Calculated properties

Calculations on Y₂HfIn₃ [P4/mmm, tetragonal] with DFT (PBEsol) yield an energy of formation of -0.41 eV/atom.